Formula; System; Theory; Remark; Result
W (110), bare; "reaction Hf(MeCp)2Me(OMe) → Hf(MeCp)2(OMe)* + Me* (Hf(MeCp)2Me(OMe) = methoxo(methyl)bis(methylcyclopentadienyl)hafnium) at a full inhibitor layer of acetic acid (bound by AcOH → C2H3O2* + ½ H2; 7.4 per nm²), cell footprint 1.48 nm², gas pressure set to 10 Pa"; transition-state theory on rev-vdW-DF2//r2SCAN+rVV10; "not checked against measurements; from a constrained structure, not a true saddle; its electronic state is in doubt; with estimated vibrations"; log10 of the rate constant of the reaction from the adsorbed state in s⁻¹ (250 °C) -58.6
β-Si3N4(0001) with 6.0 OH and 6.0 NH per nm²; reaction N-H* + HfCl4 → N-HfCl3* + HCl, 1.50 nm² cell, gas at 10 Pa; transition-state theory on rev-vdW-DF2//r2SCAN+rVV10; "this method missed its lab check on sticking probabilities; a higher saddle may lie on the way; a lower path may exist; includes a surface proton's move; other bonds change too; the slab has a lower form; with estimated vibrations"; log10 of the rate constant of the reaction from the adsorbed state in s⁻¹ (250 °C) -11.4
OH-terminated amorphous SiO2 (4.1 OH nm⁻²); "reaction O-[C4H12NSi]* + WF6 → O-WF5* + [C4H12NSi]F at a full inhibitor layer of bis(dimethylamino)dimethylsilane (bound by SiMe2(NMe2)2 + H* → SiC4H12N* + C2H7N; 2.1 per nm²), cell footprint 1.45 nm², gas pressure set to 10 Pa"; transition-state theory on optB88-vdW//r2SCAN+rVV10; "not checked against measurements; one patch of a glass that a learned potential made; the slab has a lower form; with estimated vibrations"; log10 of the rate constant of the reaction from the adsorbed state in s⁻¹ (400 °C) -1.9
Si(110) covered by a monolayer of hydrogen (one atom bound to each uppermost Si); reaction Si-H* + SiCl4 → Si-SiCl3* + HCl, cell footprint 1.25 nm², gas pressure set to 10 Pa; transition-state theory on rev-vdW-DF2//r2SCAN+rVV10; "this method missed its lab check on sticking probabilities; with estimated vibrations"; log10 of the rate constant of the reaction from the adsorbed state in s⁻¹ (250 °C) -13.0
OH-terminated amorphous HfO2 (6.7 OH nm⁻²); "reaction [CH3S]* + Hf(NMe2)4 → NMe2* + [CH3S]Hf(NMe2)3 (Hf(NMe2)4 = tetrakis(dimethylamido)hafnium) at a full inhibitor layer of methanethiol (bound by MeSH + OH* → CH3S* + H2O; 3.3 per nm²), cell footprint 1.19 nm², gas pressure set to 10 Pa"; transition-state theory on ωB97M-V//r2SCAN+rVV10; "not checked against measurements; from a constrained structure, not a true saddle; one patch of a glass that a learned potential made; the products lie above the transition state; with estimated vibrations"; log10 of the rate constant of the reaction from the adsorbed state in s⁻¹ (250 °C) 5.5
hydroxylated monoclinic ZrO2(-111) with 4.5 bridging OH nm⁻²; "reaction C6H11* + H2 → C6H12 + H* at a full inhibitor layer of 3-hexyne (bound by hexyne + H* → C6H11*; 3.0 per nm²), cell footprint 1.33 nm², gas pressure set to 10 Pa"; transition-state theory on HSE06-D3(BJ)//r2SCAN+rVV10; "r2SCAN+rVV10 missed its lab check on layers' densities and losses; the adsorbed and transition states count from slightly different forms of the surface; the reference surface relaxed to a lower form; with estimated vibrations"; log10 of the rate constant of the reaction from the adsorbed state in s⁻¹ (250 °C) -14.5
OH-terminated amorphous TiO2 (4.1 OH nm⁻²); "reaction O-H* + MoCl5 → O-MoCl4* + HCl at a full inhibitor layer of butylphosphonic acid (bound by BuPO3H2 + OH* → PC4H10O3* + H2O; 3.4 per nm²), less one molecule per cell,, cell footprint 1.46 nm², gas pressure set to 10 Pa"; transition-state theory on rev-vdW-DF2//r2SCAN+rVV10; "not checked against measurements; from a constrained structure, not a true saddle; one patch of a glass that a learned potential made; the reference layer relaxed to a lower form; with estimated vibrations"; log10 of the rate constant of the reaction from the adsorbed state in s⁻¹ (400 °C) -1.0
bare Mo(110); reaction Mo(MeCp)(CO)2(NO) → Mo(MeCp)(CO)2* + NO* (Mo(MeCp)(CO)2(NO) = dicarbonyl(methylcyclopentadienyl)(nitrosyl)molybdenum), 1.12 nm² cell, gas at 10 Pa; transition-state theory on rev-vdW-DF2//r2SCAN+rVV10; "this method missed its lab check on sticking probabilities; the adsorbed molecule has a nearly broken bond; with estimated vibrations"; log10 of the rate constant of the reaction from the adsorbed state in s⁻¹ (250 °C) -3.1
OH-terminated amorphous Al2O3 (7.2 OH nm⁻²); "reaction O-H* + MoCl5 → O-MoCl4* + HCl at a full inhibitor layer of CF3C2H4SH (bound by CF3C2H4SH + OH* → C3H4SF3* + H2O; 2.7 per nm²), cell footprint 1.11 nm², gas pressure set to 10 Pa"; transition-state theory on rev-vdW-DF2//r2SCAN+rVV10; "not checked against measurements; an unconfirmed saddle; one patch of a glass that a learned potential made; other bonds change too; the slab has a lower form; with estimated vibrations"; log10 of the rate constant of the reaction from the adsorbed state in s⁻¹ (400 °C) -1.2
bare C54-TiSi2(001); "reaction MoO2Cl2 → MoOCl2* + O* at a full inhibitor layer of aniline (bound by aniline → C6H6N* + H*; 4.5 per nm²), 1.57 nm² cell, gas at 10 Pa"; transition-state theory on rev-vdW-DF2//r2SCAN+rVV10; "not checked against measurements; from a constrained structure, not a true saddle; the slab has a lower form; the top may be a constrained point on the way into the layer; with estimated vibrations"; log10 of the rate constant of the reaction from the adsorbed state in s⁻¹ (400 °C) 1.7
Cu (111), bare; "reaction Hacac → C5H7O2* + H* (by C-H scission; Hacac = acetylacetone (enol)), cell footprint 0.88 nm², gas pressure set to 10 Pa"; transition-state theory on optB88-vdW//r2SCAN+rVV10; r2SCAN+rVV10 missed its lab check on sticking probabilities; log10 of the rate constant of the reaction from the adsorbed state in s⁻¹ (250 °C) 1.1
amorphous WO3 surface bearing 4.1 OH groups per square nanometer, a model of the native oxide on W metal; reaction O-H* + MoO2Cl2 → O-MoOCl2(OH)*, cell footprint 1.46 nm², gas pressure set to 10 Pa; transition-state theory on rev-vdW-DF2//r2SCAN+rVV10; "this method missed its lab check on sticking probabilities; one patch of a glass that a learned potential made; with estimated vibrations"; log10 of the rate constant of the reaction from the adsorbed state in s⁻¹ (250 °C) 11.1
OH-terminated amorphous Ta2O5 (4.7 OH nm⁻²); reaction MoOCl4 → MoOCl3* + Cl* (with one of the surface's O pulled off it and onto the Mo), cell footprint 1.27 nm², gas pressure set to 10 Pa; transition-state theory on ωB97M-V//r2SCAN+rVV10; "r2SCAN+rVV10 missed its lab check on sticking probabilities; a lower path may exist; includes a surface proton's move; one patch of a glass that a learned potential made; the slab has a lower form; with estimated vibrations"; log10 of the rate constant of the reaction from the adsorbed state in s⁻¹ (250 °C) 9.4
Cu2O(100) with 5.6 bridging OH per nm² (a model of copper's native oxide); "reaction O-H* + Hf(NMe2)4 → O-Hf(NMe2)3* + HNMe2 (Hf(NMe2)4 = tetrakis(dimethylamido)hafnium) at a full inhibitor layer of butylphosphonic acid (bound by BuPO3H2 + OH* → PC4H10O3* + H2O; 5.6 per nm²), less one molecule per cell,, 1.43 nm² cell, gas at 10 Pa"; transition-state theory on optB88-vdW//r2SCAN+rVV10; "not checked against measurements; a surface atom is drawn up, over an unknown barrier; from a constrained structure, not a true saddle; the reference layer relaxed to a lower form; with estimated vibrations"; log10 of the rate constant of the reaction from the adsorbed state in s⁻¹ (250 °C) -62.0
a-Si2N2O surface with 1.7 NH2 nm⁻², 3.4 OH nm⁻² and 3.4 NH nm⁻²; "reaction Ru(tmm)(CO)3 → RuC7H6O3* (in which the surface's Si-N bond parts; Ru(tmm)(CO)3 = tricarbonyl(trimethylenemethane)ruthenium), cell footprint 1.18 nm², gas pressure set to 10 Pa"; transition-state theory on optB88-vdW//r2SCAN+rVV10; "r2SCAN+rVV10 missed its lab check on sticking probabilities; its edge-sharing tetrahedra may be unusually reactive; one patch of a glass that a learned potential made; the slab has a lower form; with estimated vibrations"; log10 of the rate constant of the reaction from the adsorbed state in s⁻¹ (250 °C) -7.8
Ru (0001), bare; "reaction Ru(EtCp)2 → C14H17Ru* + H* (by C-H scission; Ru(EtCp)2 = bis(ethylcyclopentadienyl)ruthenium) at a full inhibitor layer of hexafluoroacetylacetone (enol) (bound by Hhfac → C5HO2F6* + ½ H2; 2.5 per nm²), less one molecule per cell,, cell footprint 1.57 nm², gas pressure set to 10 Pa"; transition-state theory on rev-vdW-DF2//r2SCAN+rVV10; "not checked against measurements; with estimated vibrations"; "log10 of the rate constant of the reaction from the adsorbed state in s⁻¹ (250 °C) 12.8; log10 of the reverse rate constant in s⁻¹ (250 °C) 10.1; log10 of the reaction probability per collision (250 °C) 0.0"
Cl-terminated Si0.5Ge0.5(100)-(2×1) (one Cl per dimer atom); reaction SiHCl3 → SiHCl2* + Cl* (opening one of the surface's Si-Ge bonds), cell footprint 1.22 nm², gas pressure set to 10 Pa; transition-state theory on ωB97M-V//r2SCAN+rVV10; "r2SCAN+rVV10 missed its lab check on sticking probabilities; a lower path may exist; one random arrangement of the alloy; with estimated vibrations"; log10 of the rate constant of the reaction from the adsorbed state in s⁻¹ (250 °C) -14.4
clean TiN (100) facet; reaction HexSH → SH* + C6H13* (HexSH = hexanethiol), cell footprint 1.16 nm², gas pressure set to 10 Pa; transition-state theory on rev-vdW-DF2//r2SCAN+rVV10; "this method missed its lab check on sticking probabilities; crowded by its periodic images; with estimated vibrations"; log10 of the rate constant of the reaction from the adsorbed state in s⁻¹ (250 °C) 2.9
AlN(0001) with three NH2 and one NH3 per four surface Al atoms; reaction N-H* + Mo(C6H6)2 → N-Mo(C6H6)(C6H6·H)*, cell footprint 1.00 nm², gas pressure set to 10 Pa; transition-state theory on rev-vdW-DF2//r2SCAN+rVV10; "this method missed its lab check on sticking probabilities; a lower path may exist; an upper limit; the polar slab has an unscreened field; with estimated vibrations"; log10 of the rate constant of the reaction from the adsorbed state in s⁻¹ (250 °C) -20.9